DFT results

LDA run on layered hexagonal (held flat) Al0.67Sc0.33N with Ga on 33.3% of the cation sites, stress-free, one quasi-random Sc16Al16Ga16N48 cell finished: unit-cell parameter a = 3.417 Å, c-axis length = 4.353 Å
PBEsol run on polar Pca2₁ HfO2 with cation-site fractions of 3.12% Sc and 3.12% Nb, stress-free boundary conditions, one quasirandom Hf30ScNbO64 simulation cell, whole-cell polarization switching that swaps polar and spacer layers (remark: the same calculation in r2SCAN+rVV10 missed its lab check; another path to the same state is lower; real films switch at far lower fields) finished: intrinsic coercive field from the maximum slope of the switching path, forward = 15.4 MV/cm, intrinsic coercive field from the maximum slope of the switching path, backward = 15.6 MV/cm